Computed values

When C20H16Br2 (P-1) (at 6 GPa) is calculated with LDA, the CBM effective mass is 1.16 m0.
When MnNiGe (manganese nickel germanide) (P63/mmc) (udud magnetic order) is calculated with HSE06 (remark: doubtful), the relative total energy (ferromagnetic start = 0) is 150.1 meV per Mn atom.
We ran PBEsol on Cs2TcFCl5 (I4mm) and found that its theoretical energy band gap is 0.00 eV.
Experiment gives unstrained Ge (diamond, Fd-3m) a refractive index of 3.99. We ran HSE06 on Ge (P43212) ((100)-plane biaxial strain: +3%, cell clamped out of plane) and found that its reflectance at 589 nm is 55.19 %, its real refractive index (589 nm) is 5.718, its k at 589 nm is 2.431, its real refractive index (193 nm) is 1.002 and its k at 193 nm is 2.562.
When InGaAlSb3 (indium gallium aluminum antimonide) (Cm) ([001] axis strained uniaxially by +1.5%) is calculated with SevenNet-0 (machine-learned potential), the cell volume per atom is 32.3 Å3/atom.
When Cd3ZnHg2O6 (cadmium zinc mercury oxide) (C2/m) (C2/m ordering, 33% unlike pairs) is calculated with r2SCAN, the energy per atom referenced to the C2/m-ordered phase with 67% unlike pairs is -17.40 meV atom⁻¹.
When HgGaSbTe (R3m) is calculated with SG4, the elastic stiffness constant C44 is 18.82 GPa, the Poisson's ratio from the Hill-averaged bulk and shear moduli is 0.306, the aggregate compressional wave velocity VP is 3.266 km s⁻¹, the transverse sound velocity vt of the polycrystalline aggregate is 1.726 km s⁻¹ and the Debye characteristic temperature from elastic data is 182.4 K.
When ordered ScPSe1.5Te1.5 (Pm) (under 4 GPa) is calculated with r2SCAN, the cell volume per atom is 23.4 Å3/atom.